Calculated properties

Formula & Space group & System & Functional & Shift of the outer In atoms toward the vacuum, relative to the slab midplane [Å] & Shift of the outer P atoms toward the vacuum, relative to the slab midplane [Å] \\
\hline
In2Ba3P4 (110) surface & C2/c & InP-terminated, with Ba beneath & r2SCAN+rVV10 & -0.44 & 0.16 \\